r²SCAN gives an O atom (bonded to 2 In and 1 Ga; 3.74 Å from the defect) at an O vacancy holding two H (charge +2; as one H on metal and a hydroxyl; the missing O was bonded to 1 In, 1 Ga and 2 Zn; nearest metals Ga at 1.8 Å, Zn at 2.1 Å, In at 2.3 Å, Zn at 2.5 Å and Zn at 3.3 Å) in a-InGaZnO₄ (cooling rate 270 K/ps) (remark: such values missed their lab check; a learned potential made the glass) a ¹⁷O quadrupolar coupling constant C_Q of 4.92 MHz and an EFG asymmetry parameter η of 0.48.